Computed values

Compound; Symmetry; System; Theory; Remark; Result
rock-salt sodium fluoride; -; biaxially strained by -1.5% in the (111) plane; r²SCAN; -; "strain-induced change in total energy 1.975 meV atom⁻¹; average in-plane normal stress (+ tensile, − compressive) -1.566 GPa"
CdScRbBr6; No. 149; -; r²SCAN; -; static dielectric constant 7
Sn2In7; No. 162; biaxially strained by -0.8% in the (11-20) plane; r²SCAN; -; average volume per atom 26 Å^3/atom
SnAlMg4; No. 123; -; PET-OMAD-S (machine-learned potential); -; lowest ω_opt(Γ) (< 0 if imaginary) 82.36 cm⁻¹
InAl4P5; I-4; -; DFT-LDA; doubtful; conduction-band effective mass 0.33 m0
Ga2CrS4; No. 164; biaxially strained by -0.75% in the (0001) plane; rVV10; -; net magnetic moment μ 0.5 μB per atom
GaCuMo4; No. 97; -; PET-OMat-S (machine-learned potential); -; formation energy 0.2 eV per atom
InPd3; No. 221; [001] axis strained uniaxially by +1%; r²SCAN; -; "density of states within about 0.2 eV of the Fermi energy 0.729 states/eV per atom; average band velocity magnitude at EF 3.864 10⁵ m/s; strain-induced change in total energy 0.202 meV atom⁻¹; uniaxial stress (tension positive) 0.499 GPa"